polar orthorhombic (Pca21) Hf0.75Zr0.25O2 with Ge on 6.25% of the cation sites, stress-free, one quasi-random Hf23Zr7Ge2O64 cell by HSE (remark: not checked against measurements) → lattice constant a 5.294 Å, lattice constant b 5.016 Å, lattice constant c 5.054 Å
zinc blende AlN with Li on 16.7% of the cation sites and Ta on 16.7% of the cation sites, stress-free, one quasi-random Al32Li8Ta8N48 cell by GGA-PBEsol (remark: not checked against measurements) → lattice constant a 4.477 Å
rock salt Al0.67Sc0.33N with P on 4.17% of the anion sites, stress-free, one quasi-random Al32Sc16P2N46 cell by GGA-PBEsol (remark: not checked against measurements) → lattice constant a 4.261 Å
Y,V-codoped polar orthorhombic HfO2 (Pca2₁) with 6.25% Y and 6.25% V on the cation sites, stress-free, one quasi-random Hf28Y2V2O64 cell by r²SCAN (remark: not checked against measurements) → lattice constant a 5.301 Å, lattice constant b 5.033 Å, lattice constant c 5.072 Å
rock salt AlN with In on 4.17% of the cation sites and La on 4.17% of the cation sites, stress-free, one quasi-random Al44In2La2N48 cell by LDA (remark: not checked against measurements) → lattice constant a 4.121 Å
(Ca, Zr) co-doped layered hexagonal AlN with 16.7% Ca and 16.7% Zr on the cation sites, layers held flat, clamped to the wurtzite phase's (0001) plane at +3% biaxial strain, one quasi-random Al32Ca8Zr8N48 cell by LDA (remark: not checked against measurements) → lattice constant a 3.384 Å, lattice constant c 4.447 Å
layered hexagonal (held flat) AlN with Ca on 16.7% of the cation sites and Ti on 16.7% of the cation sites, clamped to the wurtzite phase's (0001) plane at -3% biaxial strain, one quasi-random Al32Ca8Ti8N48 cell by r2SCAN+rVV10 (remark: not checked against measurements) → lattice constant a 3.152 Å, lattice constant c 5.433 Å
rock-salt GaN co-doped with 4.17 at.% Mg and 4.17 at.% Sn (cation basis), stress-free, one quasi-random Ga44Mg2Sn2N48 cell by LDA (remark: not checked against measurements) → lattice constant a 4.205 Å
rock-salt AlN co-doped with 4.17 at.% Sr and 4.17 at.% Hf (cation basis), stress-free, one quasi-random Al44Sr2Hf2N48 cell by GGA-PBEsol (remark: not checked against measurements) → lattice constant a 4.137 Å